compound, space group, theory, remark, E_f [eV atom⁻¹]
Ag2BiCl6In, "R3, no. 146", GGA-PBEsol, -, -0.75
sodium aluminum iodide, "I-4, no. 82", r2SCAN+D3(BJ), doubtful: it relaxed to a cell whose proportions differ from the given one's by over 8%, -1.25
AgAuGa2Zr8, "P422, no. 89", GGA-PBEsol, -, -0.35
Sc2Si3, "Imm2, no. 44", r2SCAN-L, -, -0.49
CaPb2Br5Cl, Cm, PBEsol+D3(BJ), doubtful: it includes the strain energy of another functional's geometry, -1.54
AuGaTe2, "P1, no. 1", r²SCAN, doubtful: it relaxed to a cell whose proportions differ from the given one's by over 8%, -0.24
GePd5, "C2/m, no. 12", PET-OMat-S (machine-learned potential), -, -0.29
CuGaLaSr, "F-43m, no. 216", MS2, -, -0.19